At the HSEsol level, Mn$_{2}$BiBr in P3m1, No. 156 shows a theoretical minimum direct band gap of 0.530 eV and a maximum atom-resolved spin moment of 4.463 Bohr magnetons. According to HSEsol, rutile TiO2 in P42/mnm has a theoretical minimum direct band gap of 3.268 eV. Experiment gives it a smallest direct gap of 3.2 eV (rutile). According to HSE03, Sc2MgCdGa2O8 in Pm has a theoretical minimum direct band gap of 3.920 eV. At the HSE06@PBE level, paraelectric SbSI (uniaxial strain ε = +1.2% along [010]) shows a theoretical minimum direct band gap of 2.417 eV. Measurements on unstrained SbSI (paraelectric, Pnma) find a smallest direct gap of 1.88 eV (along c, 298 K, E parallel to c, absorption edge).